1. a-InGaZnO<sub>4</sub> (cooling rate 270 K/ps), O atom (bonded to 3 In and 1 Ga; 2.39 Å from the defect) at an O vacancy (charge +2; the missing O was bonded to 1 In and 2 Ga; nearest metals Ga at 2.1 Å, In at 2.2 Å, Ga at 2.4 Å, Zn at 3.0 Å and Ga at 3.0 Å): r²SCAN (remark: such values missed their lab check; a learned potential made the glass; includes a lasting rearrangement of the glass) ¹⁷O C_Q -1.80 MHz, EFG tensor asymmetry 0.67
2. amorphous Ga-Zn oxide (Ga:Zn = 1:5), O atom (bonded to 1 Ga and 2 Zn; 2.78 Å from the defect) at an O vacancy holding two H (charge 0; as two H on metals; the missing O was bonded to 2 Ga and 1 Zn; nearest metals Ga at 1.7 Å, Zn at 1.9 Å, Ga at 2.9 Å, Zn at 3.4 Å and Zn at 3.6 Å): HSE06 on r2SCAN geometries (remark: such values missed their lab check; a learned potential made the glass; includes a lasting rearrangement of the glass) ¹⁷O C_Q 4.16 MHz
3. a-InZnO (In:Zn = 1:2), O atom (bonded to 4 Zn; 3.38 Å from the defect) at an O vacancy (charge 0; the missing O was bonded to 1 In and 3 Zn; nearest metals In at 1.3 Å, Zn at 1.7 Å, Zn at 2.4 Å, Zn at 2.6 Å and Zn at 3.5 Å): r²SCAN (remark: such values missed their lab check; a learned potential made the glass) ¹⁷O C_Q 2.75 MHz, EFG tensor asymmetry 0.84
4. amorphous Ga-Zn oxide (Ga:Zn = 1:2), O atom (bonded to 2 Ga and 1 Zn; 2.84 Å from the defect) at an O vacancy holding one H (charge -1; as H on metal; the missing O was bonded to 2 Ga and 2 Zn; nearest metals Ga at 1.8 Å, Zn at 2.6 Å, Zn at 2.8 Å, Zn at 3.3 Å and Zn at 3.4 Å): r²SCAN (remark: such values missed their lab check; a learned potential made the glass; metals trap two of the electrons, and in HSE06 such forms are almost never as stable as charge +1; includes a lasting rearrangement of the glass) ¹⁷O C_Q 5.04 MHz, EFG tensor asymmetry 0.62
5. amorphous In-Ga-Zn oxide (In:Ga:Zn = 2:1:3), O atom (bonded to 2 In and 2 Zn; 3.01 Å from the defect) at an O vacancy holding one H (charge -1; as H on metal; the missing O was bonded to 2 In and 2 Zn; nearest metals Zn at 1.9 Å, In at 1.9 Å, Zn at 2.3 Å, In at 2.6 Å and Zn at 3.7 Å): LAK on r2SCAN geometries (remark: such values missed their lab check; a learned potential made the glass; it may ionize in a larger cell; metals trap two of the electrons, and in HSE06 such forms are almost never as stable as charge +1; the sign means little, as η is near 1) ¹⁷O C_Q -2.02 MHz
6. amorphous In-Ga-Zn oxide (In:Ga:Zn = 3:1:2), O atom (of a hydroxyl; neighbours Zn at 2.09 Å (which has 4 O), In at 2.20 Å (5 O), In at 2.33 Å (6 O); H at 0.984 Å; 0.98 Å from the defect) at interstitial H (charge -1; as a hydroxyl; nearest metals Zn at 2.3 Å, Zn at 2.5 Å, In at 2.8 Å, In at 2.8 Å and Zn at 2.9 Å): LAK on r2SCAN geometries (remark: such values missed their lab check; a learned potential made the glass; it may ionize in a larger cell; metals trap two of the electrons, and in HSE06 such forms are almost never as stable as charge +1) ¹⁷O C_Q -5.29 MHz, EFG tensor asymmetry 0.20
7. In-Ga-Zn oxide (amorphous, 10:1:1 metal atomic ratio), O atom (bonded to 4 In at 2.09 to 2.38 Å), no defects, quench #4: LAK on r2SCAN geometries (remark: such values missed their lab check; a learned potential made the glass) ¹⁷O C_Q -1.31 MHz
8. amorphous In-Ga-Zn oxide (In:Ga:Zn = 1:3:6), O atom (bonded to 1 In, 1 Ga and 2 Zn; 2.72 Å from the defect) at an O vacancy (charge 0; the missing O was bonded to 1 In, 1 Ga and 2 Zn; nearest metals Ga at 1.7 Å, Zn at 1.7 Å, Zn at 1.9 Å, In at 2.8 Å and Ga at 3.5 Å): LAK on r2SCAN geometries (remark: such values missed their lab check; a learned potential made the glass) ¹⁷O C_Q -2.36 MHz
9. In-Ga-Zn oxide (amorphous, 1:1:4 metal atomic ratio), O atom (bonded to 1 In, 1 Ga and 2 Zn; to 2 In, 1 Ga and 1 Zn without the defect; 2.93 Å from the defect) at an O vacancy holding one H (charge -1; as H on metal; the missing O was bonded to 1 Ga and 3 Zn; nearest metals Ga at 1.7 Å, Zn at 2.0 Å, Zn at 2.5 Å, Zn at 2.6 Å and Zn at 3.3 Å): HSE06 on r2SCAN geometries (remark: such values missed their lab check; a learned potential made the glass; it may ionize in a larger cell; metals trap two of the electrons, and in HSE06 such forms are almost never as stable as charge +1; includes a lasting rearrangement of the glass) ¹⁷O C_Q -2.22 MHz
10. In-Ga-Zn oxide (amorphous, 1:2:1 metal atomic ratio), O atom (bonded to 1 In, 1 Ga and 2 Zn; 3.91 Å from the defect) at an O vacancy holding one H (charge +1; as H on metal; the missing O was bonded to 1 In, 1 Ga and 1 Zn; nearest metals Ga at 1.8 Å, In at 2.1 Å, Zn at 2.5 Å, Ga at 2.8 Å and Zn at 3.4 Å): r²SCAN (remark: such values missed their lab check; a learned potential made the glass) ¹⁷O C_Q 1.40 MHz, EFG tensor asymmetry 0.64
11. amorphous Ga2O3, O atom (bonded to 3 Ga at 1.87 to 1.97 Å), defect-free, quenched sample 3: r2SCAN with semicore states (remark: such values missed their lab check; a learned potential made the glass) ¹⁷O C_Q 5.80 MHz
12. amorphous In-Ga-Zn oxide (In:Ga:Zn = 1:3:2), O atom (bonded to 1 In and 2 Ga; 1.74 Å from the defect) at interstitial H (charge -1; as a hydroxyl; nearest metals Zn at 2.4 Å, In at 2.7 Å, In at 2.8 Å, Ga at 2.8 Å and Ga at 3.0 Å): r²SCAN (remark: such values missed their lab check; a learned potential made the glass; it may ionize in a larger cell; metals trap two of the electrons, and in HSE06 such forms are almost never as stable as charge +1; the sign means little, as η is near 1) ¹⁷O C_Q -3.58 MHz, EFG tensor asymmetry 0.97
13. In-Ga-Zn oxide (amorphous, 4:1:1 metal atomic ratio), O atom (bonded to 1 In, 1 Ga and 2 Zn; 3.80 Å from the defect) at an O vacancy holding one H (charge +1; as H on metal; the missing O was bonded to 2 In, 1 Ga and 1 Zn; nearest metals In at 2.1 Å, Ga at 2.1 Å, In at 2.2 Å, Zn at 2.4 Å and Zn at 3.4 Å): LAK on r2SCAN geometries (remark: such values missed their lab check; a learned potential made the glass) ¹⁷O C_Q 2.22 MHz
14. In-Ga-Zn oxide (amorphous, 4:2:3 metal atomic ratio), O atom (bonded to 2 In and 1 Zn; to 2 In, 1 Ga and 1 Zn without the defect; 2.40 Å from the defect) at an O vacancy holding two H (charge 0; as two H on metals; the missing O was bonded to 2 In and 2 Ga; nearest metals Ga at 1.7 Å, Ga at 2.2 Å, In at 2.4 Å, In at 2.4 Å and Zn at 3.6 Å): LAK on r2SCAN geometries (remark: such values missed their lab check; a learned potential made the glass) ¹⁷O C_Q 3.95 MHz
15. In-Ga-Zn oxide (amorphous, 2:1:1 metal atomic ratio), O atom (bonded to 3 In and 1 Zn; 2.94 Å from the defect) at an O vacancy holding one H (charge -1; as H on metal; the missing O was bonded to 1 In, 1 Ga and 2 Zn; nearest metals In at 1.8 Å, Zn at 2.0 Å, Zn at 2.3 Å, Ga at 2.7 Å and Ga at 3.5 Å): LAK on r2SCAN geometries (remark: such values missed their lab check; a learned potential made the glass; it may ionize in a larger cell; metals trap two of the electrons, and in HSE06 such forms are almost never as stable as charge +1) ¹⁷O C_Q -2.19 MHz
16. a-InZnO (In:Zn = 1:5), O atom (bonded to 4 Zn; 3.29 Å from the defect) at interstitial H (charge -1; as a hydroxyl; nearest metals In at 2.3 Å, Zn at 2.4 Å, Zn at 2.5 Å, Zn at 2.5 Å and Zn at 2.6 Å): r²SCAN (remark: such values missed their lab check; a learned potential made the glass; metals trap two of the electrons, and in HSE06 such forms are almost never as stable as charge +1; the sign means little, as η is near 1) ¹⁷O C_Q -1.06 MHz, EFG tensor asymmetry 0.99
17. amorphous In<sub>2</sub>O<sub>3</sub> (a-In<sub>2</sub>O<sub>3</sub>), O atom (bonded to 3 In at 2.09 to 2.17 Å), no defects, quench #3: r2SCAN with semicore states (remark: such values missed their lab check; a learned potential made the glass) ¹⁷O C_Q 4.94 MHz
18. a-InGaO (In:Ga = 1:1), O atom (bonded to 1 In and 3 Ga at 1.88 to 2.27 Å), no defects, quench #2: r2SCAN with semicore states (remark: such values missed their lab check; a learned potential made the glass) ¹⁷O C_Q -2.82 MHz
19. a-InZnO (In:Zn = 1:1), O atom (bonded to 2 In and 2 Zn; 3.10 Å from the defect) at interstitial H (charge -1; as H on metal; nearest metals Zn at 1.7 Å, In at 1.8 Å, Zn at 2.5 Å, In at 2.8 Å and Zn at 3.3 Å): HSE06 on r2SCAN geometries (remark: such values missed their lab check; a learned potential made the glass; usually not the lowest form at this charge) ¹⁷O C_Q -2.06 MHz
20. a-InZnO (In:Zn = 5:1), O atom (bonded to 3 In and 1 Zn; to 2 In and 2 Zn without the defect; 2.75 Å from the defect) at an O vacancy holding two H (charge 0; as two H on metals; the missing O was bonded to 4 In and 1 Zn; nearest metals Zn at 1.7 Å, In at 2.4 Å, In at 2.6 Å, In at 2.7 Å and In at 2.7 Å): LAK on r2SCAN geometries (remark: such values missed their lab check; a learned potential made the glass) ¹⁷O C_Q -2.02 MHz
21. In-Ga-Zn oxide (amorphous, 1:1:2 metal atomic ratio), O atom (bonded to 2 In and 2 Zn at 1.97 to 2.22 Å), no defects, quench #3: r2SCAN with semicore states (remark: such values missed their lab check; a learned potential made the glass) ¹⁷O C_Q 2.05 MHz
22. In-Ga-Zn oxide (amorphous, 2:2:1 metal atomic ratio), O atom (bonded to 2 In and 1 Ga at 1.84 to 2.13 Å), no defects, quench #4: r²SCAN (remark: such values missed their lab check; a learned potential made the glass) ¹⁷O C_Q 4.02 MHz, EFG tensor asymmetry 0.16
23. amorphous In-Ga-Zn oxide (In:Ga:Zn = 5:1:3), O atom (bonded to 1 In, 1 Ga and 1 Zn; to 2 In, 1 Ga and 1 Zn without the defect; 1.54 Å from the defect) at interstitial H (charge -1; as a hydroxyl; nearest metals Ga at 2.4 Å, Ga at 2.6 Å, Zn at 2.6 Å, In at 2.7 Å and In at 2.8 Å): LAK on r2SCAN geometries (remark: such values missed their lab check; a learned potential made the glass; it may ionize in a larger cell; metals trap two of the electrons, and in HSE06 such forms are almost never as stable as charge +1; includes a lasting rearrangement of the glass) ¹⁷O C_Q -2.77 MHz